Computed values

HfV4C3 (space group P6_3/mmc), uniaxial strain ε = -1% along [0001] / r²SCAN / a-axis lattice constant: 2.949 Å / cell length c: 23.62 Å / D_calc: 7.811 g/cm^3 / mean nearest-neighbour (NN) spacing: 2.151 Å / min. C–1NN distance: 2.000 Å / longest C–X distance (X = first-shell neighbor): 2.095 Å